| crystal | symmetry | functional | result |
|---|---|---|---|
| BiCeCl₂O₂ | P4mm, #99 | r2SCAN+U | site moments (Ce) 0.94 μB |
| CoU₂F₁₀·8H₂O | P2₁/c, #14 | r2SCAN+U+rVV10 | site moments (Co) 2.65 μB |
| Co₃PdSc₄ | P4/mmm, #123 | DFT-r2SCAN | site moments (Sc) -0.29 μB; site moments (Pd) 0.10 μB |
| CuFe₈Nb₃ | R3m, #160 | DFT-r2SCAN | site moments (Cu) -0.03 μB |
| Co3RuS8 | R-3 | DFT-r2SCAN | site moments (Co) 1.09 μB; site moments (Ru) -0.10 μB |
| GaPdSr₄ | C2/c, #15 | DFT-r2SCAN | site moments (Ga) 0.04 μB |
| Ca₂Eu₂OP₂ | I4/mmm, #139 | DFT-r2SCAN | site moments (Eu) 6.77 μB; site moments (P) -0.08 μB |
| C₁₀H₂₄Cl₃CuN | P1̄, #2 | r2SCAN+rVV10 | site moments (Cu) 0.56 μB |
| Ba₂Ga₂Sr₃ | C2/m, #12 | DFT-r2SCAN | site moments (Ga) 0.11 μB |
| WFeNi2 | I4/mmm | DFT-r2SCAN | site moments (W) -0.37 μB; site moments (Fe) 2.53 μB; site moments (Ni) -0.13 μB |
| Rb2NpCl8 | P-1 | r2SCAN+rVV10 | site moments (Np) 2.85 μB |
| FeRh2O6 | P-31m | r2SCAN+U | site moments (Fe) 3.95 μB; site moments (Rh) -0.58 μB; site moments (O) -0.13 μB |